compound, space group, method, result
LaY2Bi3 intermetallic, #71, r²SCAN+rVV10, avg. Bader charge (La) 1.54 e; avg. Bader charge (Y) 1.71 e; avg. Bader charge (Bi) -1.65 e
YBO3, Cmcm, DFT (r2SCAN), avg. Bader charge (Y) 2.33 e; avg. Bader charge (B) 2.41 e; avg. Bader charge (O) -1.58 e
Cs3Sr(BO3)2, #164, DFT (r2SCAN), avg. Bader charge (Cs) 0.85 e; avg. Bader charge (Sr) 1.66 e; avg. Bader charge (B) 2.39 e; avg. Bader charge (O) -1.50 e
lead cadmium platinum oxide (Pb2CdPtO6), #65, DFT (r2SCAN), avg. Bader charge (Pb) 2.05 e; avg. Bader charge (Cd) 1.34 e; avg. Bader charge (Pt) 1.01 e; avg. Bader charge (O) -1.07 e
hafnium iron silicide (HfFeSi), #62, DFT (r2SCAN), avg. Bader charge (Hf) 1.50 e; avg. Bader charge (Fe) -0.21 e; avg. Bader charge (Si) -1.30 e
magnesium molybdenum rhodium boride (Mg2MoRh5B2), #127, DFT (r2SCAN), avg. Bader charge (Mg) 1.63 e; avg. Bader charge (Mo) 0.70 e; avg. Bader charge (Rh) -0.79 e; avg. Bader charge (B) -0.02 e
sodium lithium tantalum sulfide (Na2LiTaS4), #111, r²SCAN+rVV10, avg. Bader charge (Na) 0.87 e; avg. Bader charge (Li) 0.89 e; avg. Bader charge (Ta) 2.03 e; avg. Bader charge (S) -1.16 e
barium gold indium germanide (Ba2Au4In3Ge), #115, DFT (r2SCAN), avg. Bader charge (Ba) 1.33 e; avg. Bader charge (Au) -0.97 e; avg. Bader charge (In) 0.42 e; avg. Bader charge (Ge) -0.03 e
strontium cobalt molybdenum oxide (Sr2CoMoO6), #225, r²SCAN+U, avg. Bader charge (Sr) 1.65 e; avg. Bader charge (Co) 1.46 e; avg. Bader charge (Mo) 2.89 e; avg. Bader charge (O) -1.28 e
BaAg2GeSe2S2, C2, r²SCAN+rVV10, avg. Bader charge (Ag) 0.34 e; avg. Bader charge (Ba) 1.51 e; avg. Bader charge (Ge) 1.24 e; avg. Bader charge (Se) -0.79 e; avg. Bader charge (S) -0.92 e
AgGa4Sn intermetallic, #12, DFT (r2SCAN), avg. Bader charge (Ag) -0.45 e; avg. Bader charge (Ga) 0.14 e; avg. Bader charge (Sn) -0.12 e
Li3Sc3GeS8, #166, DFT (r2SCAN), avg. Bader charge (Li) 0.90 e; avg. Bader charge (Sc) 1.88 e; avg. Bader charge (Ge) 1.45 e; avg. Bader charge (S) -1.23 e
PdCuZn intermetallic, #107, DFT (r2SCAN), avg. Bader charge (Pd) -0.42 e; avg. Bader charge (Cu) 0.05 e; avg. Bader charge (Zn) 0.37 e
Rh3PdIn4 intermetallic, #166, DFT (r2SCAN), avg. Bader charge (Rh) -0.71 e; avg. Bader charge (Pd) -0.57 e; avg. Bader charge (In) 0.67 e
Gd3Ag3Ge2Si, #189, DFT (r2SCAN), avg. Bader charge (Gd) 1.53 e; avg. Bader charge (Ag) -0.43 e; avg. Bader charge (Ge) -1.29 e; avg. Bader charge (Si) -0.73 e
thallium indium aluminum chloride (TlInAl2Cl8), #148, r²SCAN+rVV10, avg. Bader charge (Tl) 0.81 e; avg. Bader charge (In) 0.86 e; avg. Bader charge (Al) 2.46 e; avg. Bader charge (Cl) -0.82 e
SrZnGa3 intermetallic, #107, DFT (r2SCAN), avg. Bader charge (Sr) 1.36 e; avg. Bader charge (Zn) -0.34 e; avg. Bader charge (Ga) -0.34 e
Ba3Pb2(BO3)3Cl, #20, DFT (r2SCAN), avg. Bader charge (Ba) 1.64 e; avg. Bader charge (Pb) 1.37 e; avg. Bader charge (B) 2.39 e; avg. Bader charge (O) -1.56 e; avg. Bader charge (Cl) -0.79 e
YCo3Al2 intermetallic, #191, DFT (r2SCAN), avg. Bader charge (Y) 1.65 e; avg. Bader charge (Co) -1.44 e; avg. Bader charge (Al) 1.34 e
La6NiZn5 intermetallic, #71, DFT (r2SCAN), avg. Bader charge (La) 1.14 e; avg. Bader charge (Ni) -1.50 e; avg. Bader charge (Zn) -1.06 e
lanthanum iron iridium arsenide (La2FeIr3As4), #115, DFT (r2SCAN), avg. Bader charge (La) 1.61 e; avg. Bader charge (Fe) 0.47 e; avg. Bader charge (Ir) -0.85 e; avg. Bader charge (As) -0.29 e
YRh2Zn3 intermetallic, #63, DFT (r2SCAN), avg. Bader charge (Y) 1.71 e; avg. Bader charge (Rh) -0.98 e; avg. Bader charge (Zn) 0.08 e
cesium lithium thallium chloride (CsLi2TlCl6), #8, r²SCAN+rVV10, avg. Bader charge (Cs) 0.88 e; avg. Bader charge (Li) 0.91 e; avg. Bader charge (Tl) 1.40 e; avg. Bader charge (Cl) -0.68 e
potassium strontium tin chloride (KSrSnCl5), #15, r²SCAN+rVV10, avg. Bader charge (K) 0.88 e; avg. Bader charge (Sr) 1.63 e; avg. Bader charge (Sn) 1.29 e; avg. Bader charge (Cl) -0.76 e